First-principles data

HSE06 with r2SCAN's spin-orbit shift predicts that HfSSe on HfSeS has a calculated lower sheet's gap of 1.41 eV and a calculated upper sheet's gap of 1.41 eV. r2SCAN+rVV10 with HSE06 band edges gives Pm-3m Fe4N(110) on R-3c LaAlO3(10-14), fit 2 (remark: this method failed a lab check: a barrier's change between two metals on one substrate) an electron barrier of 1.42 eV and a hole barrier of 3.82 eV. r2SCAN with hybrid band edges predicts that the a-BScO3/GaN interface (remark: a learned potential made the glass; this method failed a lab check: barrier for electrons) has an electron barrier of 3.04 eV. r2SCAN+rVV10 gives a film of orthorhombic ZrSi (010) on cubic ZnS (110), lattice match 2 a shortest distance across of 2.49 Å and an interface dipole of -0.597 eV. r2SCAN+rVV10 gives a film of hexagonal WC (11-20) on tetragonal TaO2 (100) a work of separation of 5.42 J/m², a shortest distance across of 2.13 Å and a contact potential of 0.386 eV. r2SCAN+rVV10 gives a film of α-Al (111) on C49 ZrSi2 (021) a work of separation of 2.01 J/m², a shortest distance across of 2.42 Å and a contact potential of -0.801 eV. r2SCAN+rVV10 predicts that a film of α-W (111) on fcc Cu (111) has a work of separation of 3.80 J/m², a shortest distance across of 2.39 Å and a contact potential of -0.646 eV. r2SCAN+rVV10 with HSE06 band edges gives a fcc Pt (111) contact on cubic AlSb (110), lattice match 2 (remark: this method failed a lab check: a barrier's change between two metals on one substrate) an electron barrier of 0.737 eV and a hole barrier of 0.817 eV. Experiment gives Pt on AlSb a Schottky barrier for holes of 0.58 eV (p-type). r2SCAN+rVV10 with HSE06 band edges predicts that a monoclinic Ir4Si5 (001) contact on cubic SrO (100) (remark: this method failed a lab check: a barrier's change between two metals on one substrate) has an electron barrier of 0.435 eV and a hole barrier of 4.34 eV. r2SCAN+rVV10 gives Fm-3m LiF(100) on F-43m ErNiSb(100) a work of separation of 0.470 J/m², a shortest distance across of 2.04 Å and an interface dipole of -1.34 eV. r2SCAN+rVV10 gives Fm-3m HfN(100) on P63/mmc Hf2S(10-10) a work of separation of 1.99 J/m², a shortest distance across of 2.41 Å and a contact potential of -2.05 eV. r2SCAN+rVV10 with HSE06 band edges gives cubic BeSe (110) covered by hexagonal CdS (11-20) a valence offset (film less substrate) of -0.736 eV and a conduction offset (film less substrate) of -1.88 eV. r2SCAN+rVV10 gives a film of cubic Li3Sb (110) on antifluorite K2S (110), lattice match 3 a work of separation of 0.586 J/m², a shortest distance across of 2.26 Å and an interface dipole of 2.57 eV. r2SCAN+rVV10 with HSE06 band edges gives an orthorhombic Cu3Ge (100) contact on rosiaite-type PbSb2O6 (11-20) (remark: this method failed a lab check: a barrier's change between two metals on one substrate) an electron barrier of 1.17 eV and a hole barrier of 2.05 eV. r2SCAN+rVV10 with HSE06 band edges predicts that a D88 Ti5Si3 (0001) contact on cubic PbSe (111) (remark: this method failed a lab check: a barrier's change between two metals on one substrate) has a hole barrier of 0.794 eV. r2SCAN+rVV10 with HSE06 band edges gives P63mc CdBr2(0001) [4H polytype] on Fm-3m ZrO2(111) a valence offset (film less substrate) of -0.0808 eV and a conduction offset (film less substrate) of -1.19 eV. r2SCAN with HSE06 band edges gives the ErAs/GaAs (100) interface (remark: this method failed a lab check: a barrier's change between two contacts on one III–V crystal; this method failed a lab check: a barrier's change between two nitrides or other such compounds on Si or Ge; 4f levels left out) an electron barrier of 1.05 eV and a hole barrier of 0.176 eV. In experiments on ErAs on GaAs, the Schottky barrier for electrons is 0.88 eV ((100) face, n-type, as-deposited at 350-400 C, current-voltage). r2SCAN+rVV10 with HSE06 band edges predicts that Fm-3m CoSi2(111) on Fd-3m C(111), fit 2 (remark: this method failed a lab check: a barrier's change between two metals on one substrate) has an electron barrier of 4.42 eV and a hole barrier of 0.883 eV. r2SCAN+rVV10 predicts that a film of rhombohedral Sb (0001) on trigonal MgI2 (0001) has a shortest distance across of 4.17 Å and an interface dipole of 0.292 eV. r2SCAN+rVV10 with HSE06 band edges gives tetragonal Ba2PbO4 (110) covered by orthorhombic MgB7 (011) a valence offset (film less substrate) of 1.31 eV and a conduction offset (film less substrate) of 1.05 eV. r2SCAN+rVV10 with HSE06 band edges gives cubic RbH (100) covered by cubic SrS (100) a valence offset (film less substrate) of 0.752 eV and a conduction offset (film less substrate) of 0.267 eV. HSE06 with spin–orbit coupling gives an AlSb0.75As0.25/Zn0.625Hg0.375Te heterostructure, strained to GaSb (110) a hole barrier from the first layer into the second of -0.104 eV, a calculated first layer's gap of 1.46 eV and a calculated second layer's gap of 0.985 eV. r2SCAN+rVV10 predicts that a film of GaSe (0001) (P63/mmc) on hexagonal BeO (11-20) has a work of separation of 0.298 J/m², a shortest distance across of 3.10 Å and an interface dipole of -0.0616 eV. r2SCAN+rVV10 predicts that Fm-3m Li2Te(110) on F-43m GaN(110) has a work of separation of 1.37 J/m², a shortest distance across of 2.00 Å and an interface dipole of -0.279 eV.